Computed values

Calculations on the Te<sub>Si</sub>-Te<sub>Si</sub> associate in diamond cubic silicon in Fd-3m, no. 227 (net spin 1 μB at charge +1 and 0 μB at charge 0) with HSE (remark: depends on the cell's size; such barriers missed their lab check, and real ones can be far lower) yield a classical electron trapping barrier from configuration-coordinate potential energy curves, defect charge +1 before capture of 0.13 eV and a nonradiative electron capture barrier in the Marcus approximation, charge state +1 before capture of 0.08 eV.
Calculations on the Mo<sub>Al</sub> defect in corundum (alumina) (net spin 2 μB at charge -1 and 1 μB at charge -2) with DD-r2SCAN (remark: such barriers missed their lab check, and real ones can be far lower) yield a classical electron trapping barrier from configuration-coordinate potential energy curves, defect charge -1 before capture of 0.00 eV and a nonradiative electron capture barrier in the Marcus approximation, charge state -1 before capture of 0.00 eV.